Within r2SCAN+rVV10 on rescaled r2SCAN geometries, I bound to the Ti vacancy in TiSi (Pnma) (I coordinated by 6 Si and 4 Ti, host Si displaced from the lattice sites) (remark: not checked against measurements; the lowest interstitial has a host atom off its site, which may take a high barrier to reach; in the undisturbed crystal it would dissolve less, bind to vacancies much more strongly and perhaps move faster; the small cell strains the interstitial, raising its energy) is found to have an interstitial I–vacancy binding energy without zero-point correction (positive = attractive) of 5.49 eV and an energy released when the vacancy captures an interstitial I atom (positive if exothermic, with r²SCAN zero-point correction) of 5.49 eV. Within harmonic transition-state theory on optB88-vdW//rev-vdW-DF2, the dissociation of adsorbed MoO2Br2 into adsorbed MoO2Br and Br on B-precovered Mo(321) (16.2 B atoms per nm²) (in-plane cell area 1.11 nm²) (remark: the same calculation in rev-vdW-DF2 missed its lab check on clean surfaces' barriers; the search may have missed a lower arrangement of the layer; may be too fast, as any rise to the separated fragments isn't counted) is found to have a log10 of the reactive sticking coefficient at 300 °C of 0.0. Within r2SCAN ΔSCF on r2SCAN+rVV10 geometries, a Si atom (bonded to 2 F, and to O of the surface) of intact adsorbed SiF2 on α-cristobalite SiO2(101) surface with 2.4 OSi(CH3)3 and 2.4 OH groups per nm² (θ = 0.61 nm⁻²) (remark: not checked against measurements; one of several forms of this termination; at best metastable, as a reacted form is lower) is found to have a Si 2p3/2 chemical shift referenced to the silicon atom bonded to 2 F in the free SiF2 molecule of -2.73 eV, a Si 2p3/2 initial-state shift vs. Si bound to 2 F in SiF2(g) of -1.10 eV and an electronic relaxation part of the silicon 2p3/2 XPS shift, referenced to Si attached to 2 F in SiF2 vapour of -1.63 eV. An In atom (neighbours O at 2.12, 2.12, 2.13, 2.14 and 2.22 Å; nearest metal Zn at 3.12 Å; 5.06 Å from the defect) at an O vacancy with one H 4.1 Å away (charge 0; as H on metal; the missing O was bonded to 2 In, 1 Ga and 1 Zn; the metals nearest to the vacant site are In at 1.9 Å, In at 2.1 Å, Zn at 2.2 Å, Ga at 3.3 Å and Ga at 3.4 Å) in a-InGaZnO4 was studied in HSE06 on r2SCAN geometries (remark: a learned potential made the glass; it may ionize in a larger cell; this form is never the stable one in HSE06), where its l = 0 component of the spin population in the atom's PAW augmentation sphere equals 0.003 electrons, its p spin population ρ_p inside the atom's PAW sphere equals 0.000 electrons and its on-site d spin population (PAW sphere) equals 0.000 electrons. the net deposition reaction TiCl4 (g) + 12 SiH2I2 (g) -> TiSi2 (s) + 6 SiI4 (g) + 4 SiH3Cl (g) + 6 H2 (g) was studied in rev-vdW-DF2 (remark: this method missed its lab check, putting depositions too far uphill), where its reaction energy (electronic) equals -0.27 eV, its ΔG at 200 °C with each gas at 1 bar equals -0.96 eV, its ΔG at 300 °C with each gas at 1 bar equals -1.08 eV and its ΔG at 400 °C with each gas at 1 bar equals -1.20 eV. an N vacancy in the near-interface region of SiO2 on polar-face GaN (1.3 Å into the GaN from interface 1 (Ga-face (0001) GaN against SiO2), site bonded to 4 Ga) was studied in HSE06 (remark: one site in one model; the defect moves or rebonds away from this site; includes a wider rearrangement of the stack; a lower state of another sort isn't counted; not converged with the cell's size; this method missed its lab check), where its effective correlation energy U for defect charge q = +2 equals -0.51 eV. SiBr3N(CH3)2(ads) → N(CH3)2(ads) + SiBr3(ads) on Mo/Si-terminated t-MoSi2(110) was studied in harmonic transition-state theory on optB88-vdW//rev-vdW-DF2 (remark: the same calculation in rev-vdW-DF2 missed its lab check on barriers; an adsorbate has partly split; only an estimate, as no saddle converged), where its log10(k_1/s⁻¹), forward step, T = 200 °C equals 2.9, its log10(k_1/s⁻¹), forward step, T = 300 °C equals 4.7 and its log10(k_1/s⁻¹), forward step, T = 400 °C equals 5.9. O-covered Ir(100) at a coverage of 27.2 O atoms/nm², starting from the clean surface (surface area of 1.18 nm² per cell) was studied in r2SCAN+rVV10 (remark: a rebuilt layer, which a real surface needn't reach), where its average Bader charge of added O bonded to 3 Ir, at least one of which lies more than 0.6 Å above it equals -0.90 e and its average d(O–Ir) (added O bound to 3 Ir, one or more of which sit over 0.6 Å above it) equals 1.971 angstrom. Within harmonic transition-state theory on rev-vdW-DF2, the reaction Si2H6* + Cl* → SiH3SiH2* + HCl* on Si-terminated MnP-type RhSi(011) (axes b < a < c) precovered with 8.8 Cl per nm² (in-plane cell area 1.58 nm²) (remark: this method missed its lab check on clean surfaces' barriers; an adsorbed state may be short-lived; a lower minimum lies just before the saddle; DFT didn't follow the whole path) is found to have a log10 of the site-normalized forward rate constant in s⁻¹ at unit coverages, 200 °C of 4.5, a log10 of the site-normalized forward rate constant in s⁻¹ at unit coverages, 300 °C of 5.5 and a log10 of the site-normalized forward rate constant in s⁻¹ at unit coverages, 400 °C of 6.3. the gas-phase reaction Si(CH3)3(NHSi(CH3)3) + Si(NH2)(OSiH3)3 → Si(CH3)3(NH2) + Si(CH3)3(NHSi(OSiH3)3) (second reactant: a molecular model of an amino group on oxide; surface modeled: silicon oxynitride) was studied in ωB97X-D3(BJ), where its ΔS‡(298 K, 1 bar) relative to separated reactants on the singlet surface equals -295.1 J/(mol K) and its ΔE_ZPE (singlet TS minus separated reactants) equals 22.1 kJ mol⁻¹. Within LAK on r2SCAN geometries, an O atom (bonded to 1 Ga and 3 Zn; 2.65 Å from the defect) at an O vacancy (charge +2; the missing O was bonded to 1 In, 2 Ga and 1 Zn; nearest metals Zn at 2.2 Å, Ga at 2.3 Å, Ga at 2.4 Å, In at 2.5 Å and Zn at 3.4 Å) in amorphous oxide with a metal composition of In:Ga:Zn = 3:1:2 (remark: such values missed their lab check; a learned potential made the glass) is found to have a ¹⁷O C_Q of -3.70 MHz. Within ωB97X-D3(BJ), gaseous PtCl2(cod) (name: dichloro(1,5-cyclooctadiene)platinum) is found to have a r(Pt-Cl) (center to ligand) of 2.289 angstrom, a shortest central atom–ligand distance d(Pt–C) of 2.148 angstrom, a longest centre–ligand distance r_max(Pt–C) of 2.162 angstrom, an angle subtended at Pt by two Cl atoms of 91 °, a smallest Cl-Pt-cod angle of 134 degrees and a largest Cl-Pt-cod angle of 135 degrees. The W_Hf–Si_Hf complex in monoclinic HfO2 (charge +1, spin 1/2, about C1 symmetry, nucleus: Hf with 7 O at 2.07 to 2.24 Å, 3.47 Å from the atom with the most spin) was studied in r2SCAN on HSE06 geometries (remark: hardly checked against measurements for such a metal; the isotropic part lacks core polarization), where its isotropic component of the ¹⁷⁷Hf hyperfine tensor equals 8.54 MHz and its axial part (A∥ − A_iso)/2 of the ¹⁷⁷Hf hyperfine tensor equals 0.51 MHz. Within B3LYP-D4/C-PCM, the GaN model cluster GaCl2(H2O)-NHGa(OH)2(H2O) at the first transition state of its gallium–nitrogen bond cleavage by H3PO4 in aqueous medium (3 further explicit waters, etchant at 1 mol/L, a path on which the metal first binds the new group; at this point: Ga-O forms) is found to have a Ga–N_LG distance (LG: leaving group) of 1.959 angstrom, an imaginary-mode frequency ν_i (magnitude) of 70 cm-1, a bond-forming Ga–O distance of 2.576 angstrom and a ∠(incoming group···central atom–leaving group) of 77 °. a Ge dangling bond (backed by two Si and one Ge) near the interface of SiO2 on relaxed Si0.75Ge0.25(001) (0.9 Å into the Si0.75Ge0.25 from interface 1, total charge 0, reaction: Ge-H → bare Ge + H in a nearby bond) was studied in HISS + transition-state theory with a kT/h prefactor (remark: one path at one site in one model; more than one step, with one saddle converged; the products have a lower arrangement; the same calculation in HSE06 missed its lab check), where its common logarithm of the zero-point-corrected back-reaction rate in s⁻¹ at 125 °C equals 9.1 and its common logarithm of the zero-point-corrected back-reaction rate in s⁻¹ at 400 °C equals 10.9. The Y_Zr–Al_Zr complex in monoclinic ZrO2 (charge -1, spin 1/2, about C1 symmetry, nucleus: Zr with 7 O at 2.03 to 2.35 Å, 2.17 Å from the atom with the most spin) was studied in DD-PBE0 on HSE06 geometries (remark: this charge is never the stable one; the isotropic part lacks core polarization), where its ⁹¹Zr dipolar hyperfine term T (A∥ = a_iso + 2T) equals -0.82 MHz.